Compound & Space group & Case & Functional & Remark & Surface energy relative to the bulk and H2 molecules [J/m²] \\
\hline
ordered Sn₀.₂₅Ge₀.₇₅(100) surface & C2, No. 5 & 4.2 Å film, hydrogen-capped & PBEsol & - & 0.347 \\
silicon(100) surface & P2₁/m, No. 11 & 14.2 Å film, hydrogen-capped & PBEsol & - & 0.140 \\
ordered Ge₀.₇₅Si₀.₂₅(001) surface & P2₁/m, No. 11 & 13.0 Å film, hydrogen-capped & r2SCAN & - & 0.296 \\
Ge₅Si(001) surface & C2/m, No. 12 & 10.2 Å film, hydrogen-capped & r2SCAN & - & 0.532 \\
Ge₃Si₂C(100) surface & I4̄m2, No. 119 & 7.4 Å film, hydrogen-capped & r2SCAN+D3(BJ) & doubtful: it includes the strain energy of another functional's geometry & -0.112 \\
Ge2Si & Cmc21 & (100) surface, 11.8 Å film, hydrogen-capped & r2SCAN & - & 0.253 \\
ordered Si₀.₅Sn₀.₅(110) surface & I2₁3, No. 199 & 10.1 Å film, hydrogen-capped & PET-MAD-S 1.6 (machine-learned potential) & - & 0.442 \\
GeSi5 & Pmn21 & (010) surface, 11.6 Å film, hydrogen-capped & r2SCAN & - & 0.232 \\
ordered Sn₀.₄Ge₀.₂Si₀.₄(001) surface & C2/m, No. 12 & 11.5 Å film, hydrogen-capped & PBEsol & doubtful: the cell's symmetry or starting geometry may have kept it from a lower structure & 0.662 \\
ordered Ge₀.₂₅Si₀.₇₅(001) surface & Pmmn, No. 59 & 5.5 Å film, hydrogen-capped & PET-OMAD-S (machine-learned potential) & doubtful: the cell's symmetry or starting geometry may have kept it from a lower structure & 0.493 \\
SnGe₂(110) surface & Imma, No. 74 & 11.9 Å film, hydrogen-capped & PBEsol & - & 0.371 \\
Sn3Ge4 & C2/m & (100) surface, 14.1 Å film, hydrogen-capped & r2SCAN & - & 0.411 \\
ordered Sn₀.₂₅Si₀.₂₅Ge₀.₅(010) surface & Pmc2₁, No. 26 & 7.1 Å film, hydrogen-capped & LAK & doubtful: it includes the strain energy of another functional's geometry & 0.307 \\
ordered Sn₀.₅Ge₀.₂₅Si₀.₂₅(101̄0) surface & P3̄m1, No. 164 & 14.6 Å film, hydrogen-capped & HSE06 & doubtful: it includes the strain energy of another functional's geometry & 0.001 \\
ordered Ge₀.₂Si₀.₈(101) surface & I4₁/amd, No. 141 & 11.5 Å film, hydrogen-capped & PBEsol & - & 0.206 \\
ordered Sn₀.₅Ge₀.₅(001) surface & P2₁, No. 4 & 15.1 Å film, hydrogen-capped & r2SCAN+D3(BJ)-ATM & - & 0.747 \\
Sn₃Ge₂Si(100) surface & I4̄m2, No. 119 & 6.5 Å film, hydrogen-capped & HSE06 & doubtful: it includes the strain energy of another functional's geometry & 0.344 \\
SnGe4C & I-4m2 & (100) surface, 5.7 Å film, hydrogen-capped & HSE06 & doubtful: it includes the strain energy of another functional's geometry & -0.223 \\
4H-germanium(101̄1) surface & P6₃/mmc, No. 194 & 10.9 Å film, hydrogen-capped & vdW-DF2 & doubtful: it includes the strain energy of another functional's geometry & 0.541 \\
SnGe5 & P21/m & (010) surface, 8.2 Å film, hydrogen-capped & PBEsol & - & 0.334 \\
ordered Si₀.₅Ge₀.₂₅Sn₀.₂₅(010) surface & Fmm2, No. 42 & 9.7 Å film, hydrogen-capped & PET-OMAD-S (machine-learned potential) & - & 0.243 \\
ordered Ge₀.₈Si₀.₂(100) surface & C2/m, No. 12 & 11.5 Å film, hydrogen-capped & PBEsol & - & 0.469 \\
SnGeSi4 & I-4m2 & (100) surface, 6.0 Å film, hydrogen-capped & optPBE-vdW & doubtful: it includes the strain energy of another functional's geometry & 0.289 \\
Si₃Ge₂Sn(100) surface & I4̄m2, No. 119 & 8.0 Å film, hydrogen-capped & r2SCAN+SOC & doubtful: it includes the strain energy of another functional's geometry & 0.217 \\